First-principles data

When ScGaAl2N4 (R3m) (+2.25% biaxial strain in the (0001) plane, other dimensions held) is calculated with LAK, the computed bandgap energy is 3.26 eV.
We ran PET-OMAD-S (machine-learned potential) on La3Au3SbAs2H3 (R3) and found that its lowest zone-center optical phonon frequency (negative if imaginary) is 45.85 cm⁻¹.